Calculated properties

Within detailed balance with unit sticking on r²SCAN+rVV10//rev-vdW-DF2, CO2 on Si-terminated tetragonal WSi2(112) (remark: the same calculation in rev-vdW-DF2 missed its lab check on binding energies) is found to have a log10 of the desorption rate constant in s⁻¹ at 200 °C of 5.1, a log10 of the desorption rate constant in s⁻¹ at 300 °C of 7.1 and a log10 of the desorption rate constant in s⁻¹ at 400 °C of 8.5.
A Si-on-Hf antisite defect in zircon-type HfSiO4 (charge -2, atom: Si with 4 O at 1.89 to 2.44 Å, part of the defect) was studied in HSE06 ΔSCF on r²SCAN geometries (remark: such values missed their lab check; the frozen core may make Si's shifts 10 to 20% too large), where its ΔBE(Si 2p) vs. defect-free bulk equals -1.45 eV.
Within ωB97M-V//PBE0-D3(BJ), the gas-phase reaction Zr(SiMe3)4 → Zr(SiMe3)3 + SiMe3 (remark: not checked against measurements) is found to have a BDE at 298 K of 235.1 kJ/mol, a ΔGr at 298 K and 1 bar of 181 kJ/mol, a ΔGr at 500 K and 1 bar of 139 kJ/mol and a ΔGr at 700 K and 1 bar of 98 kJ/mol.
Within r²SCAN, the F_O defect in a-In-Zn-O (In/Zn = 1/3) (charge -1, as a fluoride ion, with two electrons trapped near it, with F bonded to Zn at 2.05 Å, Zn at 2.11 Å, In at 2.40 Å) (remark: a learned potential made the glass; in a larger cell the conduction band may take its electrons) is found to have a highest harmonic vibrational frequency of the defect atoms (host fixed) of 317 cm⁻¹ and a net Bader charge of that fluorine atom of -0.81 e.